[r²SCAN] Y5Rh4(010) (#62): E_surf = 1.1 J/m^2
[r²SCAN] Ru2Nb3O10 (P42/mnm), (100) surface: E_surf = 1.4 J/m^2